the reaction N2H4* → NH2NH* + H* on Ru(10-15) precovered with 1.8 PhEt per nm², 1.69 nm² cell, PhEt: ethylbenzene by harmonic transition-state theory on r2SCAN+rVV10//rev-vdW-DF2 (remark: the same calculation in rev-vdW-DF2 missed its lab check on clean surfaces' barriers; any barrier to entering the layer is left out) -> log10 of the probability of reaction per impinging gas molecule at 300 °C, provided the layer does not block it 0.0
reaction Co(tmeda)Cl2* → Co(CH3N(CH2)CH2CH2N(CH3)CH3)Cl2* + H* on Si-terminated CoSi2(111) precovered with 6.1 I per nm², 1.49 nm² cell, tmeda: tetramethylethylenediamine by harmonic transition-state theory on RPBE//rev-vdW-DF2 (remark: the layer rearranges into a higher form than its reference, and a lower one may exist; the search may have missed a lower arrangement of the layer; the barrier may be too low, as DFT didn't follow the whole path; may be too fast, as any rise to the separated fragments isn't counted) -> log10 of the probability of reaction per impinging gas molecule at 300 °C, provided the layer does not block it -36.2
bond-breaking step Ir(CH<sub>2</sub>CHCH<sub>2</sub>)<sub>3</sub>* → Ir(CH<sub>2</sub>CHCH<sub>2</sub>)<sub>2</sub>(CH<sub>2</sub>CHCH)* + H* on oxygen-precovered iridium (111), 7.4 O nm⁻², supercell area of 1.61 nm² by harmonic transition-state theory on RPBE//rev-vdW-DF2 (remark: the barrier may be too low, as DFT didn't follow the whole path; any barrier to entering the layer is left out; may be too fast, as any rise to the separated fragments isn't counted) -> log10 of the probability of reaction per impinging gas molecule at 300 °C, provided the layer does not block it -15.8
reaction Mo((CH3)3CN)2(N(CH3)2)2* → Mo((CH3)3CN)2(N(CH3)2)* + N(CH3)2* on Si-terminated tetragonal MoSi2(112) precovered with 19.4 Mo per nm², supercell area of 1.65 nm² by harmonic transition-state theory on RPBE//rev-vdW-DF2 (remark: no saddle, as the path falls straight to the products; may be too fast, as any rise to the separated fragments isn't counted) -> log10 of the reactive sticking coefficient at 300 °C 0.0
CH<sub>3</sub>CH<sub>2</sub>I(ads) → CH<sub>2</sub>CH<sub>2</sub>I(ads) + H(ads) on acetylacetonate-covered Mo(110) (2.3 ligands/nm²), 1.75 nm² cell, acac: acetylacetonate by harmonic transition-state theory on r2SCAN+rVV10//rev-vdW-DF2 (remark: the same calculation in rev-vdW-DF2 missed its lab check on clean surfaces' barriers; the layer has a lower arrangement that the search missed; the path may rise further; any barrier to entering the layer is left out; only an estimate, as no saddle converged; may be too fast, as any rise to the separated fragments isn't counted; a reactant or product has no intact minimum; further bonds break past the saddle) -> log10 of the probability of reaction per impinging gas molecule at 300 °C, provided the layer does not block it 0.0
reaction Pt(CH3)3(Cp)* → Pt(cyclo[CCHCHCHCH])(CH3)3* + H* on Si-terminated PtSi(011) (axes b < a < c) precovered with 5.7 Cl per nm², supercell area of 1.58 nm² by harmonic transition-state theory on RPBE//rev-vdW-DF2 (remark: the surface itself rearranges; the layer rearranges into a higher form than its reference, and a lower one may exist; may be too fast, as any rise to the separated fragments isn't counted) -> log10 of the probability of reaction per impinging gas molecule at 300 °C, provided the layer does not block it -29.6
the reaction Al(CH3)2Cl* → Al(CH3)2* + Cl* on Al/Co-terminated CoAl(110) precovered with 6.6 Cl per nm², 0.91 nm² cell by harmonic transition-state theory on rev-vdW-DF2 (remark: this method missed its lab check on clean surfaces' barriers; the program warned about an electronic state; the layer rearranges into a higher form than its reference, and a lower one may exist; any barrier to entering the layer is left out; no saddle, and the path may rise further; may be too fast, as any rise to the separated fragments isn't counted) -> log10 of the probability of reaction per impinging gas molecule at 300 °C, provided the layer does not block it -7.8
formation of HCOO* and H* from HCOOH* on the Rh(111) slab with Cp preadsorbed at a surface density of 1.3 nm⁻², supercell area of 1.57 nm² by harmonic transition-state theory on rev-vdW-DF2 (remark: this method missed its lab check on clean surfaces' barriers; any barrier to entering the layer is left out) -> log10 of the probability of reaction per impinging gas molecule at 300 °C, provided the layer does not block it 0.0